When I substituting for Se in kesterite Cu2ZnSnSe4 (space group I-4) (1 in 20) is calculated with MS0 (remark: doubtful), the total spin magnetic moment of the cell is 0.250 μB and the highest spin moment of any atom is 0.044 μB. When the point defect Al_{Cr}^{0} (site 2 of 2) in ScCr2AlS6 (space group R3) (supercell of 30 atoms) is calculated with TM, the total spin magnetic moment of the cell is 15.01 μB and the highest spin moment of any atom is 2.897 μB. We ran r²SCAN on the point defect Bi_{Se} (next to 1 Y) in Ba2YInSe5 (space group P21) (on 1 of 20 sublattice sites) and found that its total spin magnetic moment of the cell is 1 μB and its highest spin moment of any atom is 0.406 μB. We ran HLE16 on In substituting for Ca in SrCa2O3 (space group P-3m1) (1 in 8) and found that its total spin magnetic moment of the cell is 1.001 μB and its highest spin moment of any atom is 0.421 μB. We ran r²SCAN+D3(BJ) on a neutral S vacancy (site 4 of 6) in TiSn3S6Se2 (space group P3m1) (36-atom cell) and found that its total spin magnetic moment of the cell is 1.963 μB and its highest spin moment of any atom is 0.530 μB. When P substituting for Se in La2Se3 (space group R-3c) (16.7% P) is calculated with TM, the total spin magnetic moment of the cell is 1 μB and the highest spin moment of any atom is 0.301 μB. When the point defect Va_{S}^{0} (site 3 of 4) in Hf3VS8 (space group P2/m) (supercell of 24 atoms) is calculated with r²SCAN+D3(BJ) (remark: doubtful), the total spin magnetic moment of the cell is 1.432 μB. We ran HSE on the point defect Sb_{Sn} in MgTl2SnTe4 (space group I-42m) (on 1 of 4 sublattice sites) and found that its total spin magnetic moment of the cell is 1 μB and its highest spin moment of any atom is 0.143 μB. We ran DFT-LDA on the point defect Pt_{Ta} in Ta2O5 (space group Pmmn) (Pt doping level: 25%) (remark: doubtful) and found that its total spin magnetic moment of the cell is 0.260 μB and its highest spin moment of any atom is 0.105 μB. When the point defect Au_{In} in 3R-CuInO2 (on 1 of 7 sublattice sites) is calculated with r²SCAN, the total spin magnetic moment of the cell is 2 μB and the highest spin moment of any atom is 0.732 μB. We ran r²SCAN+D3(BJ) on a neutral O vacancy (site 2 of 2) in Ca5VO6 (space group C2/m) (36-atom cell) (remark: not the ground state) and found that its total spin magnetic moment of the cell is 9 μB and its highest spin moment of any atom is 2.494 μB. We ran r²SCAN on the point defect Sb_{Se} in Mg3HgSe4 (space group P-43m) (on 1 of 16 sublattice sites) and found that its total spin magnetic moment of the cell is 1 μB and its highest spin moment of any atom is 0.288 μB. When the point defect Co_{Ge} in Ni2GeO4 (space group Fd-3m) (on 1 of 8 sublattice sites) is calculated with r²SCAN+rVV10 (remark: doubtful: the run may have ended in a false, metastable or unconverged electronic or spin state), the total spin magnetic moment of the cell is 33 μB and the highest spin moment of any atom is 2.143 μB. We ran r²SCAN on the point defect V_{Pt}^{0} (next to 8 Pt and 4 W) in WPt6Ni (space group P4/mmm) (supercell of 32 atoms) (remark: doubtful) and found that its total spin magnetic moment of the cell is 6.03 μB. We ran optB88-vdW on the point defect Bi_{Ge} in α-quartz GeO2 (on 1 of 9 sublattice sites) and found that its total spin magnetic moment of the cell is 1 μB and its highest spin moment of any atom is 0.209 μB. We ran PBE0 on a neutral Si vacancy (site 5 of 5) in SnSi11 (space group P31m) (36-atom cell) (remark: doubtful) and found that its total spin magnetic moment of the cell is 2 μB.